Relaxed structures from a DFT study of the reaction HCOOH* + Cl* → HCOO* + HCl* on Ir(111) precovered with 7.8 Cl per nm²

They can include metastable forms and reference structures, such as a clean host or a free molecule. Learned potentials proposed many of the starting structures, and made any amorphous part.

A slab (Cl8Ir96), relaxed in rev-vdW-DF2 with the first 64 atoms held:
104
Lattice="10.9144 0 0 -5.4572 9.4522 0 0 0 30" pbc="T T F"
Ir 1.364 0.788 6
Ir 4.093 0.788 6
Ir 6.822 0.788 6
Ir 9.55 0.788 6
Ir 0 3.151 6
Ir 2.729 3.151 6
Ir 5.457 3.151 6
Ir 8.186 3.151 6
Ir -1.364 5.514 6
Ir 1.364 5.514 6
Ir 4.093 5.514 6
Ir 6.822 5.514 6
Ir -2.729 7.877 6
Ir 0 7.877 6
Ir 2.729 7.877 6
Ir 5.457 7.877 6
Ir 0 0 8.228
Ir 2.729 0 8.228
Ir 5.457 0 8.228
Ir 8.186 0 8.228
Ir -1.364 2.363 8.228
Ir 1.364 2.363 8.228
Ir 4.093 2.363 8.228
Ir 6.822 2.363 8.228
Ir -2.729 4.726 8.228
Ir 0 4.726 8.228
Ir 2.729 4.726 8.228
Ir 5.457 4.726 8.228
Ir -4.093 7.089 8.228
Ir -1.364 7.089 8.228
Ir 1.364 7.089 8.228
Ir 4.093 7.089 8.228
Ir 0 1.575 10.456
Ir 2.729 1.575 10.456
Ir 5.457 1.575 10.456
Ir 8.186 1.575 10.456
Ir -1.364 3.938 10.456
Ir 1.364 3.938 10.456
Ir 4.093 3.938 10.456
Ir 6.822 3.938 10.456
Ir -2.729 6.301 10.456
Ir 0 6.301 10.456
Ir 2.729 6.301 10.456
Ir 5.457 6.301 10.456
Ir -4.093 8.665 10.456
Ir -1.364 8.665 10.456
Ir 1.364 8.665 10.456
Ir 4.093 8.665 10.456
Ir 1.364 0.788 12.684
Ir 4.093 0.788 12.684
Ir 6.822 0.788 12.684
Ir 9.55 0.788 12.684
Ir 0 3.151 12.684
Ir 2.729 3.151 12.684
Ir 5.457 3.151 12.684
Ir 8.186 3.151 12.684
Ir -1.364 5.514 12.684
Ir 1.364 5.514 12.684
Ir 4.093 5.514 12.684
Ir 6.822 5.514 12.684
Ir -2.729 7.877 12.684
Ir 0 7.877 12.684
Ir 2.729 7.877 12.684
Ir 5.457 7.877 12.684
Ir 1.362 2.335 14.943
Ir -1.363 2.376 14.91
Ir 4.101 2.36 14.881
Ir 0.019 4.713 14.906
Ir 2.729 4.727 14.888
Ir 5.453 4.705 14.946
Ir 8.173 4.711 14.901
Ir -4.081 7.069 14.943
Ir -1.362 7.098 14.904
Ir 1.353 7.08 14.938
Ir 4.099 7.09 14.86
Ir -2.739 9.442 14.892
Ir 0.018 9.446 14.896
Ir 2.732 9.446 14.925
Ir 5.459 9.442 14.924
Ir 6.824 2.348 14.966
Ir 2.706 1.543 17.047
Ir 4.103 8.623 17.044
Ir 0.002 1.582 17.114
Ir 5.485 1.573 17.078
Ir 8.205 1.581 17.109
Ir -1.35 3.927 17.057
Ir 1.38 3.934 17.101
Ir 4.077 3.937 17.091
Ir -2.74 6.302 17.072
Ir 0.025 6.301 17.08
Ir 2.734 6.305 17.055
Ir 5.464 6.283 17.079
Ir -1.356 8.631 17.06
Ir 1.375 8.649 17.146
Ir 6.812 3.923 17.159
Ir -4.085 8.645 17.155
Cl 4.12 0.791 18.955
Cl -1.321 5.532 19.004
Cl 4.138 6.977 19.018
Cl 9.572 1.468 19.139
Cl 2.663 3.863 19.156
Cl 6.663 3.87 19.471
Cl -4.024 8.575 19.476
Cl 1.347 8.564 19.468
